Simulation summary

Compound	System	Theory	Remark	Result
pristine (101) face of TiO2 in the anatase structure	ordered monolayer of the carboxylic acid C13H26O2 (R-COOH → RCOO* + H*, R = dodecyl, H* on a surface anion), 2.58 molecules/nm², 1 per cell	BEEF-vdW on rev-vdW-DF2 geometries	not checked against measurements	grafting energy per molecule from the vapour onto the ungrafted surface (favourable when negative) -1.69 eV
monoclinic zirconium(IV) oxide	Cd_Zr, lowest-energy structure taken separately for each charge	HSE06	not checked against measurements	algebraically smallest eigenvalue of P_ij, the elastic dipole tensor, in the -2 charge state with E_F at the valence-band edge (positive if the crystal expands) 3.9 eV; middle of the three eigenvalues of the elastic dipole P, charge state q = -2, Fermi level pinned at the VBM, P > 0 for expansion 9.3 eV; highest principal component of the elastic dipole tensor, P_max (charge state -2, Fermi level at the valence band maximum, positive for expansion of the host) 15.4 eV